{"compound": "Si2GeO6", "space_group": "C2", "method": "LDA", "volume [Å^3/atom]": 12.5}